Simulation summary

crystal	symmetry	theory	volume per atom [Å^3/atom]
Sr-Nb-Os-Ga compound SrNbOsGa	F-43m, cubic	LAK	19.1